First-principles data

At the HISS level, the (1 1 0) face of MoCo₂Al (P4/mmm) (9.5 Å film) (remark: doubtful: it includes the strain energy of another functional's geometry) shows a surface energy of 3.22 J/m2.
According to PBEsol, a neutral aluminum monovacancy (V_Al) in Zr₃NiAuCuAl₃ (P3) (27-atom cell, from the pure elements) has a formation energy of 3.13 eV.
According to r2SCAN, a (010)-cut slab of BeZnSe₂ (about 8 Å thick ({110} on the underlying cubic axes)) has an ionization energy of 5.88 eV.
At the PBEsol level, a neutral niobium antisite on the zirconium site (Nb_Zr) in ZrTiNbN₃ (C2/c) (36-atom cell, from the pure elements) shows a formation energy of 1.34 eV.